First-principles data

rev-vdW-DF2 gives Nb substituting for one Co atom at a depth of 0.1 Å in Co/Si-terminated CoSi(100) a Nb z-coordinate relative to the top atoms of the clean slab (positive towards vacuum) of 0.51 Å, an off-site relaxation distance of niobium of 0.57 Å, a nearest-neighbor Nb–Si distance of 2.49 Å, a nearest-neighbor Nb–Co distance of 2.89 Å, a Bader charge of the niobium atom of 0.71 e and a maximum host-atom displacement of 0.16 Å.